{"formula": "Ag2Ga2Se3S", "sg": "C2", "xc": "the RPA on a reaction (on r²SCAN's orbitals)", "energy to give off solid Se by the RPA [eV per Se atom]": 0.77}